Formula	Space group	Method	Remark	Result
NaInSi	P4/nmm	WC	-	volume per atom 24.6 Å³/atom
TiSn	P63/mmc	hybrid DFT (HSE06)	without LO-TO splitting	top zone-centre optical mode 269 1/cm
LaCo2Ag	P4/mmm	MACE-MPA-0 (machine-learned potential)	-	modulus of rigidity (Hill average) 39.68 GPa; Hill-averaged Young's modulus 105.0 GPa; elastic constant C11 142.7 GPa; elastic constant C12 73.19 GPa; elastic constant C13 78.80 GPa; elastic constant C33 141.1 GPa
ordered Mg3Ga0.5Al0.5	P4/mmm	hybrid DFT (HSE06)	-	calculated VBM–CBM gap 0.00 eV
Y2Zn2NiPtGe4	C222	DFT (r2SCAN)	-	mean separation ⟨d⟩ between platinum and its 4 closest neighbors 2.545 Å
Ca6SnSe2S6	Fm-3m	HISS+SOC	-	elastic constant C44 29.34 GPa; νH 0.229; speed of sound (longitudinal, polycrystalline) 5.601 km/s; transverse elastic wave velocity in the polycrystal 3.321 km/s; elastic Debye temperature θD 373.6 K
InAl3N2As2	P3m1	DFT (LDA)	-	mean density of states in a window of roughly ±0.2 eV centred on EF 0.080 states/eV per atom; modulus of rigidity (Hill average) 41.39 GPa; Hill-averaged Young's modulus 109.4 GPa; elastic constant C11 149.3 GPa; elastic constant C12 76.97 GPa; elastic constant C13 66.29 GPa
NaRhSSe	R3m	hybrid DFT (HSE06)	-	calculated min. direct gap 1.975 eV